When Sc3AuZn in Cmcm is calculated with DFT (r2SCAN), the ΔHf is -0.51 eV/atom.
We ran DFT (r2SCAN) on ordered Ba0.2Sr0.8H2 in R-3m and found that its ΔHf is -0.62 eV/atom.